{"compound": "non-crystalline 88Nb2O5–12La2O3 (mol%)", "method": "r2SCAN with HSE06's shift", "remark": "a learned potential made the glass", "calculated optical gap E_opt from Tauc extrapolation [eV]": 4.16}
{"compound": "non-crystalline 50Ta2O5–34Ga2O3–16Nb2O5 (mol%)", "method": "r2SCAN with HSE06's shift", "remark": "a learned potential made the glass", "calculated optical gap E_opt from Tauc extrapolation [eV]": 4.53, "refractive index at a wavelength of 633 nm": 2.030}
{"compound": "a-Co68P21B11", "method": "r²SCAN", "remark": "a learned potential made the glass", "ρ [g cm⁻³]": 7.684, "mean coordination number (MCN)": 11.4, "average bond length [Å]": 2.408, "formation energy per atom (E_form) [eV per atom]": -0.145}
{"compound": "amorphous Al53Y47 oxide", "method": "r2SCAN+rVV10", "remark": "a learned potential made the glass", "ρ [g cm⁻³]": 4.204, "Young's modulus of elasticity [GPa]": 126, "average coordination number of the cations": 5.35, "average bond length [Å]": 2.086, "formation energy per atom (E_form) [eV per atom]": -3.53}
{"compound": "non-crystalline 44.7Bi2O3–37.4ZrO2–17.9Ta2O5 (mol%)", "method": "r2SCAN+rVV10", "remark": "a learned potential made the glass", "ρ [g cm⁻³]": 7.849, "Young's modulus of elasticity [GPa]": 67.8, "average coordination number of the cations": 5.68, "average bond length [Å]": 2.189, "formation energy per atom (E_form) [eV per atom]": -2.36}
{"compound": "amorphous In80Ge20 oxide", "method": "r2SCAN with HSE06's shift", "remark": "a learned potential made the glass", "refractive index at a wavelength of 633 nm": 2.059}
{"compound": "non-crystalline 38.2HfO2–37.1ZrO2–12.4Y2O3–12.4TiO2 (mol%)", "method": "r2SCAN with HSE06's shift", "remark": "a learned potential made the glass", "calculated optical gap E_opt from Tauc extrapolation [eV]": 4.56, "refractive index at a wavelength of 633 nm": 2.115}
{"compound": "non-crystalline 53.6ZrO2–19Ta2O5–27.4HfO2 (mol%)", "method": "r2SCAN+rVV10", "remark": "a learned potential made the glass", "ρ [g cm⁻³]": 7.133, "Young's modulus of elasticity [GPa]": 132, "average coordination number of the cations": 6.25, "average bond length [Å]": 2.079, "formation energy per atom (E_form) [eV per atom]": -3.45}
{"compound": "non-crystalline 37.9In2O3–57.1SnO2–5Ga2O3 (mol%)", "method": "r²SCAN", "remark": "a learned potential made the glass", "static dielectric constant": 14.9}
{"compound": "non-crystalline Zr0.69Hf0.31O0.898N0.735", "method": "r²SCAN", "remark": "a learned potential made the glass", "static dielectric constant": 27.6}
{"compound": "non-crystalline Si54N46 (mass density 2.782 g cm⁻³)", "method": "r2SCAN with HSE06's shift", "remark": "a learned potential made the glass; this method failed a lab check: refractive index", "refractive index at a wavelength of 633 nm": 2.824}
{"compound": "non-crystalline Al0.7Si0.3O0.967N0.455", "method": "r2SCAN+rVV10", "remark": "a learned potential made the glass", "ρ [g cm⁻³]": 3.077, "Young's modulus of elasticity [GPa]": 175, "average coordination number of the cations": 4.27, "average bond length [Å]": 1.795, "formation energy per atom (E_form) [eV per atom]": -2.47}
{"compound": "non-crystalline 68.7ZnO–22.7Ga2O3–8.6WO3 (mol%)", "method": "r2SCAN+rVV10", "remark": "a learned potential made the glass", "ρ [g cm⁻³]": 5.649, "Young's modulus of elasticity [GPa]": 91.7, "average coordination number of the cations": 4.44, "average bond length [Å]": 1.938, "formation energy per atom (E_form) [eV per atom]": -1.82}
{"compound": "non-crystalline As45Ge18Te37", "method": "r2SCAN with HSE06's shift", "remark": "a learned potential made the glass", "refractive index at a wavelength of 1550 nm": 4.260}
{"compound": "non-crystalline Ge45Ga16Se39", "method": "r2SCAN with HSE06's shift", "remark": "a learned potential made the glass; this method failed a lab check: Tauc gap, between like materials", "calculated optical gap E_opt from Tauc extrapolation [eV]": 0.785}
{"compound": "amorphous Sn78In17Si5 oxide", "method": "r2SCAN+rVV10", "remark": "a learned potential made the glass", "ρ [g cm⁻³]": 6.403, "Young's modulus of elasticity [GPa]": 123, "average coordination number of the cations": 5.74, "average bond length [Å]": 2.067, "formation energy per atom (E_form) [eV per atom]": -1.80}
{"compound": "amorphous Fe49B28Co23", "method": "r²SCAN", "remark": "a learned potential made the glass", "ρ [g cm⁻³]": 7.483, "mean coordination number (MCN)": 12.0, "average bond length [Å]": 2.406, "formation energy per atom (E_form) [eV per atom]": -0.0260}
{"compound": "non-crystalline 43.9Y2O3–56.1ZrO2 (mol%)", "method": "r²SCAN", "remark": "a learned potential made the glass", "static dielectric constant": 18.8}
{"compound": "amorphous Zr88Hf12 oxide", "method": "r²SCAN", "remark": "a learned potential made the glass", "static dielectric constant": 28.0}
{"compound": "non-crystalline Si53C47 (mass density 2.670 g cm⁻³)", "method": "r2SCAN+rVV10", "remark": "a learned potential made the glass", "Young's modulus of elasticity [GPa]": 251, "average bond length [Å]": 1.961, "formation energy per atom (E_form) [eV per atom]": 0.198, "p [GPa]": -12}
{"compound": "amorphous In32Sn30Ga23Zn15 oxide", "method": "r2SCAN with HSE06's shift", "remark": "a learned potential made the glass", "refractive index at a wavelength of 633 nm": 2.061}
{"compound": "non-crystalline 46.4HfO2–37.1SrO–13.4MgO–3.1Al2O3 (mol%)", "method": "r2SCAN with HSE06's shift", "remark": "a learned potential made the glass", "calculated optical gap E_opt from Tauc extrapolation [eV]": 5.46, "refractive index at a wavelength of 633 nm": 1.872}
{"compound": "non-crystalline 75SiO2–18.8P2O5–6.3Al2O3 (mol%)", "method": "r²SCAN", "remark": "a learned potential made the glass", "static dielectric constant": 4.08}
{"compound": "amorphous Sn52Si26Zr14Ga8 oxide", "method": "r2SCAN+rVV10", "remark": "a learned potential made the glass", "ρ [g cm⁻³]": 5.241, "Young's modulus of elasticity [GPa]": 103, "average coordination number of the cations": 5.35, "average bond length [Å]": 1.984, "formation energy per atom (E_form) [eV per atom]": -2.31}